PBEsol predicts that rhombohedral GaAl₂B₂P₅ (space group R3m, #160) (remark: doubtful) has a one-third of the trace of the high-frequency dielectric tensor of 9.843, a mean κ_lat (T = 300 K) of 24.06 W m⁻¹ K⁻¹, a κ_L (⊥ c, 300 K) of 28.76 W m⁻¹ K⁻¹, a lattice thermal conductivity parallel to c (300 K) of 14.67 W m⁻¹ K⁻¹, a direction-averaged lattice contribution to the thermal conductivity at 300 K with every element isotopically pure of 24.59 W m⁻¹ K⁻¹ and a zero-frequency electronic refractive index (directional average) of 3.137. r²SCAN gives SbInSe3 (space group R3c) (remark: doubtful) a one-third of the trace of the high-frequency dielectric tensor of 11.94 and a zero-frequency electronic refractive index (directional average) of 3.455. AK13 predicts that rhombohedral NaSbTe₂ (space group R3m, #160) has a one-third of the trace of the high-frequency dielectric tensor of 11.43 and a zero-frequency electronic refractive index (directional average) of 3.381. PBEsol gives monoclinic MgCd₄Se₃S₂ (space group C2, #5) (remark: doubtful) a one-third of the trace of the high-frequency dielectric tensor of 6.497 and a zero-frequency electronic refractive index (directional average) of 2.549. PBEsol predicts that BeZnSn2N4 (space group I-4) (remark: doubtful) has a one-third of the trace of the high-frequency dielectric tensor of 8.359 and a zero-frequency electronic refractive index (directional average) of 2.891. LDA gives RaP2O6 (space group P-31m) a one-third of the trace of the high-frequency dielectric tensor of 3.306, a zero-frequency electronic refractive index (directional average) of 1.818 and a birefringence Δn (n_e − n_o) of 0.019. r²SCAN gives triclinic Zn₆S₂TeSe₃ (space group P1, #1) a one-third of the trace of the high-frequency dielectric tensor of 6.372 and a zero-frequency electronic refractive index (directional average) of 2.524. PBEsol predicts that triclinic SnPbAuCl₇ (space group P1, #1) (remark: doubtful) has a one-third of the trace of the high-frequency dielectric tensor of 4.832 and a zero-frequency electronic refractive index (directional average) of 2.198.